First-principles data

B2 PdCu / GGA-PBE / net moment: 0.0 μB per atom